Simulation summary

Ga1 Sb1 (#216), (111)[11-2] shear at a constant hydrostatic pressure of 4 GPa, other stress components relaxed, stress and strain relative to the hydrostatic state
functional: RPBE
shear stress based on instantaneous area at a shear strain γ of 21%: 3.03 GPa
shear stress based on instantaneous area at a shear strain γ of 24.5%: 3.01 GPa
shear stress based on instantaneous area at a shear strain γ of 28%: 2.92 GPa

Al1 Ni3 (#221), L1₂, sheared along [11-2] on (111), normal and other shear stresses relaxed
functional: RPBE
remark: past the first instability in PBEsol
shear stress based on instantaneous area at a shear strain γ of 14%: 4.04 GPa
shear stress based on instantaneous area at a shear strain γ of 15.8%: 3.95 GPa
shear stress based on instantaneous area at a shear strain γ of 17.5%: 3.76 GPa

Al2 Mg1 O4 (#227), spinel-type structure, shear on the (111) plane in the [1-10] direction, remaining stresses relaxed to zero
functional: DFT (PBEsol)
shear stress based on instantaneous area at a shear strain γ of 21%: 10.5 GPa
shear stress based on instantaneous area at a shear strain γ of 24.5%: 11.4 GPa

RuSi (Pm-3m), in shear on (112) along [-1-11], other stresses relaxed
functional: RPBE
shear stress based on instantaneous area at a shear strain γ of 1.4%: 1.58 GPa
shear stress based on instantaneous area at a shear strain γ of 3.5%: 4.10 GPa
shear stress based on instantaneous area at a shear strain γ of 7%: 8.65 GPa
shear stress based on instantaneous area at a shear strain γ of 10.5%: 12.8 GPa
shear stress based on instantaneous area at a shear strain γ of 14%: 15.3 GPa

N4 Si3 (#159), α-Si<sub>3</sub>N<sub>4</sub> structure type, shear on the (0001) plane along [11-20], all other stress components relaxed
functional: r2SCAN meta-GGA
remark: the indices depend on the axes' setting, which may be turned 180° about c from the usual one
shear stress based on instantaneous area at a shear strain γ of 38.5%: 42.9 GPa

C1 W1 (#187), WC-type phase, under pure shear stress on (0001) along [2-1-10]
functional: RPBE
shear stress based on instantaneous area at a shear strain γ of 1.4%: 4.08 GPa
shear stress based on instantaneous area at a shear strain γ of 3.5%: 10.1 GPa
shear stress based on instantaneous area at a shear strain γ of 7%: 19.7 GPa
shear stress based on instantaneous area at a shear strain γ of 10.5%: 28.1 GPa
shear stress based on instantaneous area at a shear strain γ of 14%: 34.7 GPa

Co (Fm-3m), in shear on (111) along [-1-12], other stresses relaxed
functional: RPBE
remark: past the first instability in PBEsol
shear stress based on instantaneous area at a shear strain γ of 17.5%: 13.6 GPa
shear stress based on instantaneous area at a shear strain γ of 21%: 14.8 GPa
shear stress based on instantaneous area at a shear strain γ of 24.5%: 14.9 GPa
shear stress based on instantaneous area at a shear strain γ of 28%: 15.0 GPa
shear stress based on instantaneous area at a shear strain γ of 31.5%: 15.2 GPa
shear stress based on instantaneous area at a shear strain γ of 35%: 15.0 GPa

Ru (#194), shear plane (0001), shear direction [2-1-10], remaining stresses zero
functional: r2SCAN meta-GGA
remark: past the first instability in r2SCAN
shear stress based on instantaneous area at a shear strain γ of 21%: 16.8 GPa

Ge1 Te1 (#160), polar rhombohedral phase, (0001)[-12-10] shear, remaining stresses relaxed
functional: DFT (PBEsol)
shear stress based on instantaneous area at a shear strain γ of 0.7%: 0.20 GPa
shear stress based on instantaneous area at a shear strain γ of 1.4%: 0.35 GPa
shear stress based on instantaneous area at a shear strain γ of 1.92%: 0.39 GPa

Sn (#141), A5 (β-Sn) structure, shear system (010)[100], other stress components free to relax
functional: RPBE
remark: the structure may change to another form before the highest stress
shear stress based on instantaneous area at a shear strain γ of 5.2%: 0.86 GPa
shear stress based on instantaneous area at a shear strain γ of 5.7%: 0.92 GPa
shear stress based on instantaneous area at a shear strain γ of 6.1%: 0.98 GPa
shear stress based on instantaneous area at a shear strain γ of 7%: 1.10 GPa
shear stress based on instantaneous area at a shear strain γ of 8.8%: 1.31 GPa
shear stress based on instantaneous area at a shear strain γ of 10.5%: 1.46 GPa

O2 Si1 (#92), tetragonal α-cristobalite, [100] shear on (011) planes, relaxed in all other stresses
functional: r2SCAN meta-GGA
remark: past the first instability in r2SCAN
shear stress based on instantaneous area at a shear strain γ of 49%: 17.6 GPa
shear stress based on instantaneous area at a shear strain γ of 50.7%: 18.0 GPa
shear stress based on instantaneous area at a shear strain γ of 52.5%: 17.9 GPa
shear stress based on instantaneous area at a shear strain γ of 56%: 10.2 GPa

ZnTe (F-43m), in shear on (111) along [-1-12], other stresses relaxed
functional: DFT (PBEsol)
shear stress based on instantaneous area at a shear strain γ of 1.4%: 0.27 GPa
shear stress based on instantaneous area at a shear strain γ of 3.5%: 0.70 GPa
shear stress based on instantaneous area at a shear strain γ of 7%: 1.46 GPa
shear stress based on instantaneous area at a shear strain γ of 10.5%: 2.27 GPa
shear stress based on instantaneous area at a shear strain γ of 14%: 3.11 GPa
shear stress based on instantaneous area at a shear strain γ of 17.5%: 3.95 GPa